Computed values

r2SCAN with half a core hole predicts that an O atom (neighbours Ga at 1.98 Å (which has 5 O), In at 2.08 Å (4 O), In at 2.16 Å (6 O), In at 2.32 Å (7 O); 4.0 Å from the defect) at an O vacancy (charge +2; the missing O was bonded to 1 In, 2 Ga and 1 Zn; nearest metals Ga at 2.2 Å, Ga at 2.2 Å, In at 2.3 Å, Zn at 2.7 Å and In at 3.3 Å) in am-InGaZnO4 (smeared by 1 eV, energy axis anchored to the peak position measured for ZnO) (remark: not checked against measurements; a learned potential made the glass) has an absolute height of the 1st of 3 peaks in the oxygen K-edge absorption spectrum of 1.06 Mb, an O K-edge absorption cross section at the 2nd of 3 peaks of 0.80 Mb and a σ_abs at the 3rd of 3 O K-edge peaks of 0.72 Mb. r2SCAN with HSE06 band edges predicts that the K interstitial (K_i) in α-quartz SiO2 (μ_i = μ_i(pure element) for every species) (remark: a lower state may be missing; not checked against measurements) has a formation energy ΔE_f with the Fermi level at the center of the bandgap of -0.07 eV and an energetically most favorable charge state, Fermi level halfway between VBM and CBM of 1 e.